1. BaAg₂BiAs (barium silver bismuth arsenide) [P4/nmm, tetragonal], (100) surface, film thickness 9.4 Å: HSEsol E_vac − E_F 3.8 eV